{"formula": "Mg7FeSi4O16", "sg": "P-1", "case": "at 300 K", "xc": "r2SCAN+U", "median free path (heat carriers) [nm]": 28, "median speed (heat carriers) [km/s]": 4.4, "median lifetime (heat carriers) [ps]": 6.2}
{"formula": "Ba6Te5S", "sg": "#12", "case": "calculated at 600 K", "xc": "r2SCAN+rVV10", "median free path (heat carriers) [nm]": 18, "median speed (heat carriers) [km/s]": 1.6, "median lifetime (heat carriers) [ps]": 8.8}
{"formula": "defect chalcopyrite mercury gallium selenide", "sg": "#82", "case": "calculated at 300 K", "xc": "r2SCAN+rVV10", "median free path (heat carriers) [nm]": 94, "median speed (heat carriers) [km/s]": 1.7, "median lifetime (heat carriers) [ps]": 42}
{"formula": "spinel HgAl2S4", "case": "calculated at 300 K", "xc": "r2SCAN", "median free path (heat carriers) [nm]": 12, "median speed (heat carriers) [km/s]": 2.5, "median lifetime (heat carriers) [ps]": 6.3}
{"formula": "Ga2GeS", "sg": "#122", "case": "calculated at 300 K", "xc": "r2SCAN", "median free path (heat carriers) [nm]": 110, "median speed (heat carriers) [km/s]": 2.5, "median lifetime (heat carriers) [ps]": 41}
{"formula": "NbV2O6", "sg": "#1", "case": "calculated at 300 K", "xc": "r2SCAN+U", "median free path (heat carriers) [nm]": 40, "median speed (heat carriers) [km/s]": 3.7, "median lifetime (heat carriers) [ps]": 9.8}
{"formula": "Pr2O2S", "sg": "P-3m1", "case": "at 300 K", "xc": "r2SCAN", "median free path (heat carriers) [nm]": 76, "median speed (heat carriers) [km/s]": 2.8, "median lifetime (heat carriers) [ps]": 25}
{"formula": "CsLuCdTe3", "sg": "#63", "case": "calculated at 300 K", "xc": "r2SCAN+rVV10", "median free path (heat carriers) [nm]": 16, "median speed (heat carriers) [km/s]": 1.3, "median lifetime (heat carriers) [ps]": 12}